- the aqueous cleavage of the Si-N bond of SiF3-NHSi(OH)3 (a cluster model of silicon nitride) by HF, 3 further explicit waters, etchant at 1 mol/L, associative path: LC-ωPBE-D3(BJ)/SMD//B3LYP-D4 (remark: this method missed its lab check) reactant-complex free energy at 25 °C, referenced to the free reactants 21.5 kJ/mol, free energy of TS1 (Si–F formation with H transfer) relative to the isolated reactants at 25 °C 29.7 kJ/mol, G_rel of the 1st intermediate (adduct, T = 25 °C, referenced to separated reactants) -5.0 kJ/mol, Gibbs free energy of the second transition state (H transfer) relative to the separated reactants at 25 °C 3.2 kJ/mol, Gibbs free energy change from the separated reactants to the second intermediate, an adduct, at 25 °C -23.7 kJ/mol, ΔG(TS3, Si–O formation) vs. separated reactants at 25 °C -13.3 kJ/mol
- clean W(110), ordered monolayer of the carboxylic acid C13H10O2 (R-COOH → RCOO* + ½ H2, R = biphenyl-4-yl): r2SCAN+rVV10 on rev-vdW-DF2 geometries (remark: not checked against measurements; a small difference, which magnifies errors; at one density or more, a carboxylate has bent over, and binds through its carbon too) reaction energy per additional molecule as coverage goes from 3.54 to 4.04 nm⁻² (negative if favourable) -2.9 eV